Simulation summary

[r2SCAN+rVV10] S on O's site near the interface of amorphous HfO2 on monolayer MoS2, 6.0 Å into the amorphous HfO2 from interface 1, at a site bonded to 3 Hf (remark: one site in one model; shallow levels aren't counted): stable charge q (E_F at the ML MoS2 VBM) = 2 e, energetically most favourable defect charge with the Fermi level at the CB edge of a single MoS2 layer = 0.00 e